Simulation summary

| Compound | Space group | Theory | Remark | Calculated offset of the absorption onset above the band gap [eV] | Direct optical absorption onset E_onset at 10 μm⁻¹ [eV] | Optical absorption coefficient for vertical transitions at a wavelength of 589 nm [per μm] | Photovoltaic efficiency limit of a 0.5 μm film from direct optical transitions [%] |
|---|---|---|---|---|---|---|---|
| Cs3AsF7 | P4/mbm, no. 127 | r2SCAN shifted to the HSE06 gap | - | 0.08 | 1.91 | 0.00 | 2.7 |
| PuLaTl2Se4 | P2/m, no. 10 | r2SCAN+rVV10 shifted to the HSE06 gap | - | 0.44 | 2.52 | 0.00 | 10.5 |
| HfZrNi2Sn2 | Pm | r2SCAN shifted to the HSE06 gap | - | 0.71 | 1.45 | 45 | 9.0 |
| CdCe2N2Te2 | P4_2/nmc, no. 137 | r2SCAN shifted to the HSE06 gap | - | 0.03 | 1.64 | 17 | 32.3 |
| arsenic(III) sulfide (As2S3) | Pnma, no. 62 | r2SCAN+rVV10 shifted to the HSE06 gap | - | 0.18 | 2.48 | 3.2 | 20.9 |
| GeAsP | C2 | r2SCAN+rVV10 shifted to the HSE06 gap | - | 0.26 | 2.56 | 0.00 | 12.6 |
| ScYCsI6 | C2, no. 5 | r2SCAN+rVV10 shifted to the HSE06 gap | - | 0.35 | 1.98 | 2.5 | 17.3 |
| TlLiRb2Te2 | Ibam, no. 72 | r2SCAN+rVV10 shifted to the HSE06 gap | - | 0.47 | 2.49 | 0.42 | 16.7 |
| RuCsH2Cl8 | C2/m, no. 12 | r2SCAN+rVV10 shifted to the HSE06 gap | - | 0.05 | 1.83 | 12 | 27.3 |
| TlPbSbBr6 | P-31c | r2SCAN+rVV10 shifted to the HSE06 gap | - | 0.13 | 3.34 | 0.00 | 6.8 |
| CrGd6Si2S14 | P1, no. 1 | r2SCAN shifted to the HSE06 gap | - | 0.05 | 3.91 | 9.0 | 23.1 |
| Sc2ErRb3Se6 | C2/m, no. 12 | r2SCAN+rVV10 shifted to the HSE06 gap | 4f levels left out | 0.76 | 3.29 | 0.00 | 2.2 |